First-principles data

amorphous phase of InGaZnO₄ (270 K/ps quench), O atom (bonded to 2 In and 2 Ga; to 1 In and 2 Ga without the defect; 2.88 Å from the defect) at an O vacancy (charge 0; the missing O was bonded to 2 In and 1 Ga; nearest metals In at 1.0 Å, In at 2.2 Å, Ga at 2.9 Å, Ga at 3.4 Å and Zn at 3.7 Å) | LAK on r2SCAN geometries (remark: such values missed their lab check; a learned potential made the glass; the structure isn't a minimum in HSE06) | quadrupole coupling C_Q of ¹⁷O 1.82 MHz